## O_i near the SiO₂/Al₀.₂₅Ga₀.₇₅N interfaces (polar faces of Al₀.₂₅Ga₀.₇₅N), 5.7 Å into the amorphous SiO2 from interface 2, the N face, (000-1), of Al0.25Ga0.75N against SiO2, bonded to 1 O + 1 Si at charge +1, bonded to 1 Ga + 1 Si at charge -2
TASK results
remark: one site in one model; one charge is only metastable; the same calculation in HSE06 missed its lab check
transition level above valence band of Al0.25Ga0.75N (+1/0): -0.25 eV

## interstitial H near the interface of Al2O3 on Al0.25Ga0.75N(0001), 5.0 Å into the Al0.25Ga0.75N from interface 2, the N face, (000-1), of Al0.25Ga0.75N against Al2O3, bonded to 1 N at charge +1, bonded to 2 Al + 1 Ga at charge -1
r²SCAN results
remark: one site in one model; a metastable level in HSE06; the same calculation in HSE06 missed its lab check
transition level above valence band of Al0.25Ga0.75N (0/-1): 1.40 eV